{"formula": "(110) Rh8Ni surface", "sg": "I4/mmm, no. 139", "case": "slab thickness = 11.3 Å", "xc": "MACE-MPA-0 (machine-learned potential)", "γ_surf [J m⁻²]": 2.3}
{"formula": "Sc4Ag2CuAl", "sg": "R-3m", "case": "(11-20) surface, 4.7 Å film", "xc": "PET-OMat-S (machine-learned potential)", "γ_surf [J m⁻²]": 1.1}
{"formula": "ScPd2Cu", "sg": "I4/mmm", "case": "(100) surface, 4.0 Å film", "xc": "HSEsol", "remark": "doubtful: it includes the strain energy of another functional's geometry", "γ_surf [J m⁻²]": 1.8}
{"formula": "Ti5RhSb2", "sg": "I4/mcm", "case": "(101) surface, 6.9 Å film", "xc": "PET-MAD-S 1.6 (machine-learned potential)", "γ_surf [J m⁻²]": 1.7}
{"formula": "(11-20) Mo2GaB surface", "sg": "P63/mmc, no. 194", "case": "slab thickness = 6.2 Å", "xc": "PET-MAD-S 1.6 (machine-learned potential)", "γ_surf [J m⁻²]": 2.9}
{"formula": "(11-20) Mn4GaC2As surface", "sg": "P-6m2, no. 187", "case": "slab thickness = 5.8 Å", "xc": "PET-OMat-S (machine-learned potential)", "γ_surf [J m⁻²]": 1.6}
{"formula": "(10-10) BaCu2Al surface", "sg": "R-3m, no. 166", "case": "slab thickness = 7.4 Å", "xc": "MACE-MPA-0 (machine-learned potential)", "γ_surf [J m⁻²]": 0.9}
{"formula": "(110) SrAg2Al2 surface", "sg": "P4/nmm, no. 129", "case": "slab thickness = 4.4 Å", "xc": "DFT (PBEsol)", "γ_surf [J m⁻²]": 1.0}
{"formula": "V3Al", "sg": "P4/mmm", "case": "(110) surface, 4.3 Å film", "xc": "hybrid DFT (HSE06)", "remark": "doubtful: it includes the strain energy of another functional's geometry", "γ_surf [J m⁻²]": 2.3}
{"formula": "(110) HfRhCuAl surface", "sg": "F-43m, no. 216", "case": "slab thickness = 6.6 Å", "xc": "optPBE-vdW", "remark": "doubtful: it includes the strain energy of another functional's geometry", "γ_surf [J m⁻²]": 1.7}
{"formula": "La5Ga2", "sg": "C2/c", "case": "(100) surface, 8.0 Å film", "xc": "vdW-DF-cx", "remark": "doubtful: it includes the strain energy of another functional's geometry", "γ_surf [J m⁻²]": 1.2}
{"formula": "Fe2Pt3Ni", "sg": "P4/mmm", "case": "(110) surface, 5.7 Å film", "xc": "HSEsol", "remark": "doubtful: it includes the strain energy of another functional's geometry", "γ_surf [J m⁻²]": 2.2}